Calculations on H2 adsorbed on Rh(111) precovered with 7.0 Cl per nm² (1.01 nm² cell) with r²SCAN+rVV10//rev-vdW-DF2 (remark: the slab's lower magnetic state isn't used; a rough estimate, and no saddle) yield an energy to press the molecule through the layer, relative to the gas of 0.15 eV.

With RPBE, we obtain for GB diffusion of Ge in the Σ5 (210)[001] symmetric tilt GB of fcc Al (remark: the same calculation in r2SCAN missed its lab check) an activation energy including any defect formation (along [001]) of 0.49 eV, an activation energy including any defect formation (along [1-20]) of 0.80 eV, an activation energy in the easiest direction minus the bulk's of -0.65 eV and an activation energy in the easiest direction minus the bulk's, plus the segregation energy of -0.94 eV.

Calculations on a short-circuited metal-insulator-metal stack (metal: W(110), insulator: wurtzite GaN(0001)) (8 cation planes thick, bcc W strained to fit the film, single domain, at the interface that the polarization points toward) with r²SCAN+rVV10 (remark: not checked against measurements; an interface reacted; the film reconstructed here) yield an areal density of contacts from the film's Ga to the electrode's W of 27.4 per nm², a shortest length of contacts from the film's Ga to the electrode's W of 2.67 Å and a mean length of contacts from the film's Ga to the electrode's W of 2.97 Å.

Calculations on one Ar atom in a-Al2O3 (at rest in the deepest energy well of a single cell, centered 2.51 Å from the closest atom of the undisturbed matrix, with a closest contact of 2.69 Å between Ar and O) with r²SCAN+rVV10 (remark: a learned potential made the glass) yield a Bader charge of Ar of -0.04 e, a largest displacement of an atom of the glass of 0.22 Å and a strain energy of the glass of 0.17 eV.